Crystal	Space group	System	Method	Remark	Result
gas-phase ligand exchange between AlH(CH$_{3}$)$_{2}$ and GeH$_{4}$ to form AlH$_{2}$(CH$_{3}$) and GeH$_{3}$CH$_{3}$	-	-	ωB97M-V//ωB97X-D3(BJ)	not checked against measurements	reaction enthalpy at 298 K 17.5 kJ/mol; Gibbs energy of reaction at 100 °C and 1 bar 15.5 kJ/mol; Gibbs energy of reaction at 200 °C and 1 bar 14.5 kJ/mol; Gibbs energy of reaction at 300 °C and 1 bar 13.5 kJ/mol; Gibbs energy of reaction at 400 °C and 1 bar 12.5 kJ/mol
SiH$_{3}$CH$_{3}$ adsorbed on the Si-terminated (110) face of Mo$_{3}$Si after preadsorption of 3.7 N(CH$_{3}$)$_{2}$ species per nm²	-	surface cell area 1.35 nm²	rev-vdW-DF2	this method missed its lab check on clean surfaces; the layer rearranges into a higher form than its reference, and a lower one may exist; the search may have missed a lower arrangement of the layer	adsorption energy (negative if bound) -1.04 eV; change in adsorption energy from the clean surface (positive if weaker) 0.38 eV
hydroxylated rutile SnO$_{2}$(110) with 4.7 terminal and 4.7 bridging OH per nm²	-	surface Sn atom (bonded to 6 O, and to Zn of the adsorbate; 2.1 Å below the adsorbate-free surface's top heavy atom) beside the adsorbed product of the step O-H* + O-ZnEt* → (O)2Zn* + C2H6 (earlier: ZnEt2 binds at O-H and loses Et as C2H6), at a coverage of 0.78/nm²	HSE06 ΔSCF on r2SCAN+rVV10 geometries	its lab check passed, but had no case like this; its calibration, in a metal, may not carry over; the product may have lower forms	core-level Sn 3d5/2 binding energy (from the vacuum level of the adsorbate-free surface, calibrated to one measured line) 492.11 eV
homogeneous gas-phase protolytic reaction between TiFI$_{3}$ and HF producing TiF$_{2}$I$_{2}$ and HI	-	-	ωB97M-V//ωB97X-D3(BJ)	this method missed its lab check on transition metals' reaction enthalpies	reaction enthalpy at 298 K -43.2 kJ/mol; Gibbs energy of reaction at 100 °C and 1 bar -48.0 kJ/mol; Gibbs energy of reaction at 200 °C and 1 bar -49.8 kJ/mol; Gibbs energy of reaction at 300 °C and 1 bar -51.7 kJ/mol; Gibbs energy of reaction at 400 °C and 1 bar -53.7 kJ/mol
initially bare monoclinic HfO2(-111), then modified (O replaced by 2 F: 0.8 per nm²)	-	recoil ejection of F from the surface, kick along the outward normal to the F atom, which has 3 F-Hf bonds to the surface and is outermost, 1.31 nm² cell at 0 K	r2SCAN molecular dynamics	not checked against measurements; it probably comes clear as an ion, and the cost of making it neutral is counted; from the kinematics of one elastic head-on hit from behind, so not a sputtering threshold	minimum He ion energy to give the threshold recoil 13.5 eV; minimum Ne ion energy to give the threshold recoil 7.78 eV; minimum Ar ion energy to give the threshold recoil 8.89 eV; minimum Kr ion energy to give the threshold recoil 12.9 eV; minimum Xe ion energy to give the threshold recoil 17.6 eV; minimum electron energy to give the threshold recoil 63.3 keV
clean AlN(11-20)	-	reaction PH3(g) → PH2* + H* (dissociative adsorption; PH2 goes to the Al atom and H to the N atom) at two bonded surface atoms (bare Al and bare N), 1.07 nm² cell	HSE06-D3(BJ)//r2SCAN+rVV10	not checked against measurements	adsorption energy before reaction (negative if bound) -1.17 eV; reaction energy (from the separated reactants to the product) -1.56 eV
free-standing (111) slab of polar orthorhombic (Pca21) ZrO$_{2}$ with 6 cation layers	-	P along c, adsorption of 1 OH⁻ on the P+ surface and 1 H⁺ on the P− surface per 46 Å²	r2SCAN+rVV10	not checked against measurements	mean bond length of OH bound to 2 cations (at the polarization's positive face) 2.27 Å; mean Bader charge of OH bound to 2 cations (at the polarization's positive face) -0.70 e
polar orthorhombic (Pca21) Hf0.75Zr0.25O2 with Si on 6.25% of the cation sites	-	stress-free, one quasi-random Hf23Zr7Si2O64 cell	r2SCAN+rVV10	-	effective coordination number of Si 5.3; mean bond length of Si 1.796 Å; effective coordination number of Hf 6.3; mean bond length of Hf 2.113 Å; effective coordination number of Zr 6.6; mean bond length of Zr 2.137 Å
In-Ga-Zn oxide (amorphous, 1:3:6 metal atomic ratio)	-	O atom (bonded to 3 In and 1 Zn; 3.42 Å from the defect) at interstitial H (charge -1; as H on metal; nearest metals Zn at 1.6 Å, Zn at 1.8 Å, Ga at 2.5 Å, Zn at 3.1 Å and In at 3.2 Å)	DFT (r2SCAN)	such values missed their lab check; a learned potential made the glass; usually not the lowest form at this charge	quadrupole coupling C_Q of ¹⁷O 3.88 MHz; field-gradient asymmetry η 0.83
α-Al2O3	R-3c	Si on Al's site next to Y on Al's site, charge +1, atom: Y with 9 O at 2.05 to 2.99 Å, part of the defect	DFT (r2SCAN)	-	Bader charge of Y (ground state) 2.17 e
Rh(111) (clean surface)	-	N atom (in C2H6N; bonded to 2 C, and to 2 Rh of the surface) of the adsorbed product of the step SiMe3* → SiMe2* + Me* (earlier: SiMe3(NMe2) dissociates at its bond to NMe2), at a coverage of 1.01/nm²	RPBE ΔSCF on r2SCAN+rVV10 geometries	not checked against measurements; the product may have lower forms	core-level N 1s binding-energy shift (relative to N bonded to 2 C and Si in gaseous SiMe3(NMe2), after adding the adsorbate-free surface's work function) -0.27 eV
hydrogenated a-SiCN containing 21 atom % H (Si$_{46}$N$_{32}$C$_{26}$H$_{28}$ supercell)	-	reaction Si-H + HCl → Si-Cl + H2 of one molecule with one Si-H bond, at one 1.49 Å bond picked for a low transition state and for a low product, with the attacked Si bonded to 1 H, 2 N and 1 C, and the leaving H to 1 Si, with the molecule beside it, before it reacts	r2SCAN+rVV10	the glass is a bond-switching model	distance from the attacked Si to the leaving H 1.48 Å; distance from the attacked Si to the molecule's Cl 4.27 Å; distance from the molecule's Cl to the transferred H 1.33 Å; distance from the leaving H to the transferred H 3.61 Å
the reaction NH3* → NH2* + H* on Ir(211) precovered with 1.6 (MeCp) per nm²	-	1.82 nm² cell	harmonic transition-state theory on optB88-vdW//rev-vdW-DF2	the same calculation in rev-vdW-DF2 missed its lab check on clean surfaces' barriers; any barrier to entering the layer is left out	log10 of the reaction probability per collision from the gas (300 °C, if the layer doesn't block it) -0.2
gas-phase insertion TaH3Cp2 + SiHCl → TaH2(SiH2Cl)Cp2	-	-	transition-state theory with Eckart tunneling on ωB97M-V//ωB97X-D3(BJ)	this method missed its lab check on rates; in ωB97M-V at 300 °C it's limited by collisions, so only an upper bound; overstated, as the saddle lies below the reactants; may be far slower at low pressure	log10 of the reaction probability per collision (100 °C, high-pressure limit) 0.0; log10 of the reaction probability per collision (200 °C, high-pressure limit) 0.0; log10 of the reaction probability per collision (300 °C, high-pressure limit) 0.0; log10 of the reaction probability per collision (400 °C, high-pressure limit) -0.1
In-Ga-Zn oxide (amorphous, 1:2:1 metal atomic ratio)	-	O atom (neighbours Zn at 1.99 Å (which has 4 O), Zn at 2.02 Å (5 O), In at 2.09 Å (5 O), In at 2.11 Å (6 O); 2.61 Å from the defect) at an O vacancy holding one H (charge +1; as H on metal; the missing O was bonded to 1 In and 2 Ga; nearest metals Ga at 1.6 Å, Ga at 2.8 Å, In at 2.8 Å, In at 2.9 Å and Zn at 3.2 Å)	DFT (r2SCAN)	such values missed their lab check; a learned potential made the glass	quadrupole coupling C_Q of ¹⁷O 2.61 MHz; field-gradient asymmetry η 0.28
Al$_{0.5}$Ga$_{0.5}$N(0001) surface, elsewhere covered by H	-	reaction NH2* + H* → NH3(g) (recombinative desorption) at two neighbouring top atoms (Ga-NH2 and Ga-H), three-quarter H coverage of the outermost atoms, 1.02 nm² cell	transition-state theory on r2SCAN+rVV10	this method missed its lab check on barriers; one random arrangement of the alloy; the products lie above the transition state; the surface rearranged as it relaxed	log10 of the rate constant of crossing the barrier in s⁻¹ (from the start of the path, 700 °C) 4.5; log10 of the rate constant of crossing the barrier in s⁻¹ (from the start of the path, 900 °C) 6.2; log10 of the rate constant of crossing the barrier in s⁻¹ (from the start of the path, 1100 °C) 7.3
In-Ga-O in the amorphous phase (In:Ga at. ratio 3:1)	-	In atom (bonded to 5 O; to 6 O without the defect; 2.58 Å from the defect) at interstitial H (charge +1; as a hydroxyl; nearest metals Ga at 2.2 Å, In at 2.6 Å, In at 2.6 Å, In at 2.7 Å and In at 2.7 Å)	DFT (r2SCAN)	not checked against measurements; a learned potential made the glass; without the cell's charged background, about 0.2 eV higher per unit of positive charge; with the core hole its sign may differ	initial-state In 1s binding-energy shift (relative to its element's mean in the defect-free film) 0.75 eV; initial-state In 1s binding-energy shift (relative to the same atom without the defect) 0.20 eV
reaction CH$_{3}$CH$_{2}$OH* + Cl* → CH$_{3}$CH$_{2}$O* + HCl* on Ru(0001) precovered with 5.9 Cl per nm²	-	surface cell area 1.02 nm²	harmonic transition-state theory on r2SCAN+rVV10//rev-vdW-DF2	the same calculation in rev-vdW-DF2 missed its lab check on clean surfaces' barriers	log10 of the forward rate constant in s⁻¹ (200 °C, per site at unit coverages) -5.9; log10 of the forward rate constant in s⁻¹ (300 °C, per site at unit coverages) -2.7; log10 of the forward rate constant in s⁻¹ (400 °C, per site at unit coverages) -0.5; log10 of the backward rate constant in s⁻¹ (300 °C, per site at unit coverages) 5.9
Ga-Zn-O in the amorphous phase (Ga:Zn at. ratio 2:1)	-	O atom (bonded to 2 Ga and 2 Zn; 2.73 Å from the defect) at an O vacancy holding one H (charge +1; as H on metal; the missing O was bonded to 2 Ga and 1 Zn; nearest metals Ga at 1.6 Å, Zn at 1.9 Å, Ga at 2.1 Å, Zn at 3.4 Å and Zn at 3.7 Å)	DFT (r2SCAN)	not checked against measurements; a learned potential made the glass; without the cell's charged background, about 0.2 eV higher per unit of positive charge; with the core hole its sign may differ	initial-state O 1s binding-energy shift (relative to its element's mean in the defect-free film) 0.06 eV; initial-state O 1s binding-energy shift (relative to the same atom without the defect) -0.27 eV
amorphous In-Ga oxide (In:Ga = 1:1)	-	O atom (bonded to 2 In and 1 Ga; 3.09 Å from the defect) at an O vacancy (charge 0; the missing O was bonded to 3 In and 1 Ga; nearest metals Ga at 1.6 Å, In at 2.1 Å, In at 2.6 Å, In at 2.6 Å and Ga at 3.6 Å)	HSE06 on r2SCAN geometries	such values missed their lab check; a learned potential made the glass	quadrupole coupling C_Q of ¹⁷O 5.42 MHz
diamond cubic Si	Fd$\bar{3}$m	$\mathrm{Au_{Si}}$–$\mathrm{Se_{Si}}$ center, charge +1, spin 1, about C3v symmetry, nucleus: Si with 4 Si at 2.35 to 2.36 Å, 5.92 Å from the atom with the most spin, mean of 6 alike	DD-PBE0 on HSE06 geometries	the ground state is unsure; the isotropic part lacks core polarization	isotropic ²⁹Si hyperfine coupling a -10.4 MHz; axial ²⁹Si hyperfine coupling b (A∥ = a + 2b) -2.32 MHz
the gas-phase protolysis Ti(N(CH3)2)2Cl2 + HI → Ti(N(CH3)2)Cl2I + HN(CH3)2	-	-	ωB97M-V//ωB97X-D3(BJ)	this method missed its lab check on transition metals' reaction enthalpies	reaction enthalpy at 298 K -35.6 kJ/mol; Gibbs energy of reaction at 100 °C and 1 bar -44.6 kJ/mol; Gibbs energy of reaction at 200 °C and 1 bar -46.9 kJ/mol; Gibbs energy of reaction at 300 °C and 1 bar -49.0 kJ/mol; Gibbs energy of reaction at 400 °C and 1 bar -51.0 kJ/mol
In-Ga-Zn oxide (amorphous, 1:3:2 metal atomic ratio)	-	O atom (bonded to 1 Ga and 2 Zn; 3.74 Å from the defect) at an O vacancy (charge +2; the missing O was bonded to 2 Ga and 1 Zn; nearest metals Ga at 1.9 Å, Zn at 2.6 Å, Ga at 2.6 Å, Ga at 3.3 Å and Zn at 3.4 Å)	LAK on r2SCAN geometries	such values missed their lab check; a learned potential made the glass	quadrupole coupling C_Q of ¹⁷O 4.67 MHz
α-As$_{2}$Se$_{3}$	-	$\mathrm{I_{Se}}$, 4e Wyckoff site, 2 As neighbours, mean distance 2.43 Å	r2SCAN+rVV10 with HSE06 band edges	such peaks were too low in GaN; this method missed its lab check on levels	emission peak if radiative (hole capture at charge 0) 0.71 eV
PtAl2	Fm-3m	V migration by the vacancy mechanism, on Al's site, paired with a vacancy of Al	optB86b-vdW on r2SCAN geometries	the same calculation in r2SCAN missed its lab check	activation energy of diffusion at a fixed vacancy concentration 0.94 eV
α-cristobalite SiO2(101) with 4.9 single silanols per nm²	-	reaction O-SiH(NMe2)2* + OH → O-SiH(NMe2)(NMeCH2)* + H2O (hydrogen abstraction by a radical; following O-H* + SiH(NMe2)3 → O-SiH(NMe2)2* + HNMe2; the grafted Si is bonded to one O of the surface), 1.63 nm² cell	r2SCAN+rVV10	-	change in the cell's outward dipole (after the step, with any gaseous product gone, from the surface before the step) -0.19 e Å
fluorinated MgO(111), with 13.1 bridging F per nm²	-	band of the antisymmetric Mg-F stretch of F bonded to three Mg (mixed with the Mg-F stretch of F bonded to three Mg; motion of the slab's own bonds; 15 modes per cell), cell area 0.9 nm²	DFT (PBEsol)	such values missed their lab check in r2SCAN+rVV10	harmonic wavenumber (intensity-weighted mean) 400 cm-1
In-Ga-Zn oxide (amorphous, 1:1:2 metal atomic ratio)	-	Ga atom (bonded to 4 O; 3.59 Å from the defect) (the lower in shift of 2 such) at an O vacancy holding two H (charge 0; as two H on metals; the missing O was bonded to 1 In, 1 Ga and 2 Zn; nearest metals In at 2.1 Å, Zn at 2.1 Å, Zn at 2.1 Å, Ga at 2.5 Å and Zn at 3.4 Å)	DFT (r2SCAN)	not checked against measurements; a learned potential made the glass; with the core hole its sign may differ	initial-state Ga 1s binding-energy shift (relative to its element's mean in the defect-free film) 0.12 eV; initial-state Ga 1s binding-energy shift (relative to the same atom without the defect) 0.08 eV
Ca/Sn co-substituted wurtzite GaN with cation-site fractions of 25% Ca and 25% Sn	-	stress-free, one Ga$_{24}$Ca$_{12}$Sn$_{12}$N$_{48}$ SQS, most favourable unconstrained ferroelectric reversal path identified in a cell of 48 f.u.	HSE06 on r2SCAN+rVV10 geometries	-	calculated band gap (at the transition state) 1.24 eV
B3 AlSb	-	$\mathrm{H_{Sb}}$, q = 0, H displaced into an interstitial–vacancy-like geometry, n$_{def}$ = 1 × 10²⁰ cm⁻³	PBEsol (partly with r2SCAN force constants) + T-matrix and Boltzmann transport	the same calculation in r2SCAN missed its lab check; rough, as an atom is too loosely held to be harmonic	mean phonon-defect scattering rate from the mass change alone (0.5 THz) 0.075 ns⁻¹; mean phonon-defect scattering rate from the mass change alone (1 THz) 1.2 ns⁻¹; mean phonon-defect scattering rate from the mass change alone (1.5 THz) 8.9 ns⁻¹; mean phonon-defect scattering rate from the mass change alone (2 THz) 34 ns⁻¹; mean phonon-defect scattering rate from the mass change alone (3 THz) 160 ns⁻¹
a shorted capacitor of wurtzite Al0.67Sc0.33N (0001) between Al(111) electrodes	-	8 cation planes thick, ordered alloy with zigzag chains of the rarer cation, fcc Al strained to fit the film, abrupt single-domain model, polarized from bottom to top, with one N vacancy in the layer of cation plane 3 from the bottom, one per 55 Å², neutral cell	r2SCAN+rVV10	not checked against measurements; an electrode reconstructed	vacancy formation energy (relative to N2 at 0 K, uncorrected) 4.86 eV; number of electrons that the defect gives the bottom electrode's own atoms (Bader) 0.35; number of electrons that the defect gives the top electrode's own atoms (Bader) 0.06
amorphous In-Ga-Zn oxide (In:Ga:Zn = 1:4:1)	-	O atom (of a hydroxyl; neighbours Ga at 1.97 Å (which has 4 O), Ga at 1.97 Å (5 O); H at 0.983 Å; 0.98 Å from the defect) at interstitial H (charge +1; as a hydroxyl; nearest metals Ga at 2.4 Å, Ga at 2.4 Å, Ga at 2.7 Å, In at 3.1 Å and Ga at 3.1 Å)	r2SCAN with half a core hole	such values missed their lab check; a learned potential made the glass	shift of the onset of the O K-edge absorption (relative to the same atom without the defect) 2.03 eV; shift of the centroid of the O K-edge absorption (relative to the same atom without the defect) 1.38 eV